Computed values

Compound  Case  Method  Remark  Result
non-crystalline In–Ga–Zn oxide with [In]:[Ga]:[Zn] = 2:1:1  O atom (bonded to 2 In, 1 Ga and 1 Zn at 1.84 to 2.25 Å), pristine, quenched model 2  r²SCAN with semicore states  such values missed their lab check; a learned potential made the glass; the sign means little, as η is near 1  ¹⁷O quadrupolar coupling constant C_Q -3.01 MHz
InGaZnO4 in the amorphous state  O atom (bonded to 2 Ga and 1 Zn; 2.68 Å from the defect) at an O vacancy (charge +2; the missing O was bonded to 2 Ga and 1 Zn; nearest metals Ga at 1.6 Å, Zn at 1.9 Å, Zn at 2.5 Å, Ga at 2.8 Å and Zn at 3.1 Å)  LAK on r²SCAN geometries  such values missed their lab check; a learned potential made the glass; includes a lasting rearrangement of the glass  ¹⁷O quadrupolar coupling constant C_Q 4.32 MHz
gallium zinc oxide (amorphous, 2 Ga per 1 Zn)  O atom (bonded to 2 Ga and 1 Zn; 3.78 Å from the defect) at an O vacancy holding one H (charge -1; as H on metal; the missing O was bonded to 3 Ga; nearest metals Ga at 1.4 Å, Ga at 1.6 Å, Ga at 2.2 Å, Ga at 3.4 Å and Zn at 3.4 Å)  HSE06 on r²SCAN geometries  such values missed their lab check; a learned potential made the glass; metals trap two of the electrons, and in HSE06 such forms are almost never as stable as charge +1  ¹⁷O quadrupolar coupling constant C_Q 5.27 MHz
amorphous In-Ga-Zn oxide (In:Ga:Zn = 1:1:4)  O atom (bonded to 2 In and 2 Zn at 1.96 to 2.19 Å), defect-free, quenched sample 3  r2SCAN  such values missed their lab check; a learned potential made the glass  ¹⁷O quadrupolar coupling constant C_Q -2.52 MHz; electric-field-gradient (EFG) asymmetry η 0.53
non-crystalline In–Ga–Zn oxide with [In]:[Ga]:[Zn] = 1:2:1  O atom (bonded to 2 In and 1 Ga; 3.96 Å from the defect) at an O vacancy holding one H (charge -1; as H on metal; the missing O was bonded to 2 In and 1 Ga; nearest metals Ga at 1.6 Å, In at 1.9 Å, In at 2.3 Å, In at 3.2 Å and Zn at 3.3 Å)  r2SCAN  such values missed their lab check; a learned potential made the glass; metals trap two of the electrons, and in HSE06 such forms are almost never as stable as charge +1  ¹⁷O quadrupolar coupling constant C_Q 5.59 MHz; electric-field-gradient (EFG) asymmetry η 0.60
indium gallium oxide (amorphous, 1 In per 1 Ga)  O atom (bonded to 1 In and 2 Ga; to 1 In and 3 Ga without the defect; 2.95 Å from the defect) at an O vacancy (charge +2; the missing O was bonded to 1 In and 2 Ga; nearest metals In at 2.1 Å, Ga at 2.2 Å, Ga at 2.3 Å, Ga at 2.7 Å and Ga at 3.2 Å)  r2SCAN  such values missed their lab check; a learned potential made the glass; includes a lasting rearrangement of the glass  ¹⁷O quadrupolar coupling constant C_Q -3.33 MHz; electric-field-gradient (EFG) asymmetry η 0.60
non-crystalline In–Ga–Zn oxide with [In]:[Ga]:[Zn] = 4:2:3  O atom (bonded to 2 In and 1 Zn; 3.26 Å from the defect) at an O vacancy (charge +2; the missing O was bonded to 1 In, 1 Ga and 1 Zn; nearest metals Zn at 2.1 Å, Ga at 2.4 Å, In at 2.5 Å, In at 3.0 Å and Zn at 3.0 Å)  HSE06 on r²SCAN geometries  such values missed their lab check; a learned potential made the glass  ¹⁷O quadrupolar coupling constant C_Q 5.98 MHz
gallium zinc oxide (amorphous, 1 Ga per 5 Zn)  O atom (bonded to 5 Zn at 2.02 to 2.30 Å), pristine, quenched model 1  r²SCAN with semicore states  such values missed their lab check; a learned potential made the glass  ¹⁷O quadrupolar coupling constant C_Q -1.67 MHz
amorphous In-Zn oxide (In:Zn = 1:3)  O atom (bonded to 4 Zn; 3.63 Å from the defect) at an O vacancy (charge +2; the missing O was bonded to 1 In and 3 Zn; nearest metals Zn at 1.9 Å, In at 2.6 Å, Zn at 2.7 Å, Zn at 2.7 Å and Zn at 3.1 Å)  r2SCAN  such values missed their lab check; a learned potential made the glass  ¹⁷O quadrupolar coupling constant C_Q -2.33 MHz; electric-field-gradient (EFG) asymmetry η 0.49
amorphous In-Ga-Zn oxide (In:Ga:Zn = 1:1:2)  O atom (bonded to 1 Ga and 2 Zn at 1.80 to 1.94 Å), defect-free, quenched sample 1  r2SCAN  such values missed their lab check; a learned potential made the glass  ¹⁷O quadrupolar coupling constant C_Q 4.63 MHz; electric-field-gradient (EFG) asymmetry η 0.27
non-crystalline In–Ga–Zn oxide with [In]:[Ga]:[Zn] = 2:1:2  O atom (bonded to 1 In and 2 Ga at 1.88 to 2.31 Å), pristine, quenched model 1  r²SCAN with semicore states  such values missed their lab check; a learned potential made the glass  ¹⁷O quadrupolar coupling constant C_Q 5.21 MHz
amorphous In-Ga-Zn oxide (In:Ga:Zn = 5:1:6)  O atom (bonded to 2 In and 2 Zn; 3.64 Å from the defect) (the higher in coupling of 2 such) at an O vacancy holding one H (charge -1; as H on metal; the missing O was bonded to 1 In, 1 Ga and 1 Zn; nearest metals In at 1.7 Å, In at 2.0 Å, In at 2.3 Å, Zn at 2.3 Å and Zn at 3.7 Å)  HSE06 on r²SCAN geometries  such values missed their lab check; a learned potential made the glass; the structure isn't a minimum in HSE06; metals trap two of the electrons, and in HSE06 such forms are almost never as stable as charge +1  ¹⁷O quadrupolar coupling constant C_Q -3.39 MHz
amorphous In-Ga-Zn oxide (In:Ga:Zn = 2:3:1)  O atom (bonded to 2 In, 1 Ga and 1 Zn at 1.87 to 2.31 Å), defect-free, quenched sample 1  r²SCAN with semicore states  such values missed their lab check; a learned potential made the glass  ¹⁷O quadrupolar coupling constant C_Q 3.24 MHz
non-crystalline In–Ga–Zn oxide with [In]:[Ga]:[Zn] = 1:3:6  O atom (bonded to 1 In, 1 Ga and 2 Zn at 1.87 to 2.47 Å), pristine, quenched model 1  HSE06 on r²SCAN geometries  such values missed their lab check; a learned potential made the glass; the sign means little, as η is near 1  ¹⁷O quadrupolar coupling constant C_Q 2.99 MHz
non-crystalline In–Ga–Zn oxide with [In]:[Ga]:[Zn] = 4:1:1  O atom (bonded to 2 In and 2 Zn; 2.83 Å from the defect) at interstitial H (charge -1; as H on metal; nearest metals Zn at 1.7 Å, Ga at 1.7 Å, Zn at 2.3 Å, Zn at 2.7 Å and Ga at 3.1 Å)  HSE06 on r²SCAN geometries  such values missed their lab check; a learned potential made the glass; usually not the lowest form at this charge  ¹⁷O quadrupolar coupling constant C_Q -2.10 MHz
non-crystalline In–Ga–Zn oxide with [In]:[Ga]:[Zn] = 2:2:1  O atom (bonded to 1 In, 2 Ga and 1 Zn at 1.85 to 2.62 Å), pristine, quenched model 6  r2SCAN  such values missed their lab check; a learned potential made the glass  ¹⁷O quadrupolar coupling constant C_Q -4.06 MHz; electric-field-gradient (EFG) asymmetry η 0.46
indium gallium oxide (amorphous, 1 In per 5 Ga)  O atom (bonded to 3 Ga; 2.75 Å from the defect) (the lower in coupling of 2 such) at an O vacancy holding one H (charge -1; as H on metal; the missing O was bonded to 3 Ga; nearest metals Ga at 1.6 Å, In at 1.8 Å, Ga at 2.1 Å, Ga at 3.1 Å and Ga at 3.4 Å)  LAK on r²SCAN geometries  such values missed their lab check; a learned potential made the glass; metals trap two of the electrons, and in HSE06 such forms are almost never as stable as charge +1  ¹⁷O quadrupolar coupling constant C_Q 4.35 MHz
non-crystalline In–Ga–Zn oxide with [In]:[Ga]:[Zn] = 1:4:1  O atom (bonded to 4 Ga at 1.95 to 2.12 Å), pristine, quenched model 2  r²SCAN with semicore states  such values missed their lab check; a learned potential made the glass  ¹⁷O quadrupolar coupling constant C_Q 3.14 MHz
non-crystalline In–Ga–Zn oxide with [In]:[Ga]:[Zn] = 10:1:1  O atom (bonded to 3 In; to 3 In and 1 Zn without the defect; 2.15 Å from the defect) at an O vacancy holding one H (charge -1; as H on metal; the missing O was bonded to 3 In and 1 Zn; nearest metals In at 1.7 Å, In at 2.0 Å, In at 2.3 Å, In at 3.5 Å and In at 3.9 Å)  r2SCAN  such values missed their lab check; a learned potential made the glass; it may ionize in a larger cell; metals trap two of the electrons, and in HSE06 such forms are almost never as stable as charge +1  ¹⁷O quadrupolar coupling constant C_Q 4.83 MHz; electric-field-gradient (EFG) asymmetry η 0.52
amorphous In-Ga-Zn oxide (In:Ga:Zn = 3:1:2)  O atom (bonded to 3 In and 1 Zn; 3.18 Å from the defect) at interstitial H (charge -1; as H on metal; nearest metals In at 1.8 Å, In at 2.0 Å, In at 2.8 Å, In at 3.0 Å and In at 3.4 Å)  HSE06 on r²SCAN geometries  such values missed their lab check; a learned potential made the glass; usually not the lowest form at this charge; includes a lasting rearrangement of the glass  ¹⁷O quadrupolar coupling constant C_Q -3.69 MHz
indium zinc oxide (amorphous, 1 In per 2 Zn)  O atom (bonded to 4 In; 3.40 Å from the defect) at interstitial H (charge +1; as a hydroxyl; nearest metals Zn at 2.5 Å, Zn at 2.5 Å, In at 2.7 Å, In at 2.9 Å and Zn at 3.1 Å)  r2SCAN  such values missed their lab check; a learned potential made the glass; includes a lasting rearrangement of the glass; the sign means little, as η is near 1  ¹⁷O quadrupolar coupling constant C_Q -1.95 MHz; electric-field-gradient (EFG) asymmetry η 0.90
gallium zinc oxide (amorphous, 1 Ga per 1 Zn)  O atom (bonded to 2 Ga and 1 Zn; 3.12 Å from the defect) at an O vacancy holding one H (charge -1; as H on metal; the missing O was bonded to 1 Ga and 3 Zn; nearest metals Ga at 1.5 Å, Zn at 1.7 Å, Zn at 1.8 Å, Zn at 2.0 Å and Ga at 3.3 Å)  LAK on r²SCAN geometries  such values missed their lab check; a learned potential made the glass; metals trap two of the electrons, and in HSE06 such forms are almost never as stable as charge +1  ¹⁷O quadrupolar coupling constant C_Q 5.75 MHz
indium zinc oxide (amorphous, 1 In per 1 Zn)  O atom (bonded to 2 In and 1 Zn; 3.55 Å from the defect) at an O vacancy holding one H (charge +1; as H on metal; the missing O was bonded to 3 In and 1 Zn; nearest metals Zn at 2.0 Å, In at 2.2 Å, In at 2.2 Å, In at 2.7 Å and Zn at 3.3 Å)  r2SCAN  such values missed their lab check; a learned potential made the glass; the sign means little, as η is near 1  ¹⁷O quadrupolar coupling constant C_Q 3.65 MHz; electric-field-gradient (EFG) asymmetry η 0.98
amorphous In-Ga-Zn oxide (In:Ga:Zn = 3:1:1)  O atom (bonded to 4 In; 2.92 Å from the defect) at interstitial H (charge +1; as a hydroxyl; nearest metals In at 2.6 Å, In at 2.6 Å, In at 2.8 Å, In at 2.9 Å and In at 3.1 Å)  LAK on r²SCAN geometries  such values missed their lab check; a learned potential made the glass  ¹⁷O quadrupolar coupling constant C_Q 0.90 MHz
amorphous In-Ga-Zn oxide (In:Ga:Zn = 1:3:2)  O atom (bonded to 2 Ga and 1 Zn; 3.97 Å from the defect) at interstitial H (charge -1; as H on metal; nearest metals Zn at 1.7 Å, Zn at 1.7 Å, Ga at 2.8 Å, Ga at 3.0 Å and Ga at 3.4 Å)  LAK on r²SCAN geometries  such values missed their lab check; a learned potential made the glass; usually not the lowest form at this charge  ¹⁷O quadrupolar coupling constant C_Q 4.74 MHz
non-crystalline In–Ga–Zn oxide with [In]:[Ga]:[Zn] = 5:1:3  O atom (bonded to 2 In and 2 Zn at 1.92 to 2.34 Å), pristine, quenched model 1  r²SCAN with semicore states  such values missed their lab check; a learned potential made the glass  ¹⁷O quadrupolar coupling constant C_Q -3.28 MHz
Ga2O3 in the amorphous state  O atom (bonded to 3 Ga; 1.85 Å from the defect) at interstitial H (charge -1; as a hydroxyl; nearest metals Ga at 2.4 Å, Ga at 2.5 Å, Ga at 2.5 Å, Ga at 2.6 Å and Ga at 2.9 Å)  r2SCAN  such values missed their lab check; a learned potential made the glass; metals trap two of the electrons, and in HSE06 such forms are almost never as stable as charge +1  ¹⁷O quadrupolar coupling constant C_Q 4.17 MHz; electric-field-gradient (EFG) asymmetry η 0.33
non-crystalline In–Ga–Zn oxide with [In]:[Ga]:[Zn] = 3:2:1  O atom (bonded to 3 Ga; 1.96 Å from the defect) at interstitial H (charge +1; as a hydroxyl; nearest metals Ga at 2.4 Å, Ga at 2.7 Å, In at 2.8 Å, Ga at 3.1 Å and Ga at 3.4 Å)  LAK on r²SCAN geometries  such values missed their lab check; a learned potential made the glass  ¹⁷O quadrupolar coupling constant C_Q 2.95 MHz
non-crystalline In–Ga–Zn oxide with [In]:[Ga]:[Zn] = 2:1:3  O atom (bonded to 1 In and 2 Zn at 1.84 to 2.09 Å), pristine, quenched model 2  HSE06 on r²SCAN geometries  such values missed their lab check; a learned potential made the glass  ¹⁷O quadrupolar coupling constant C_Q 5.77 MHz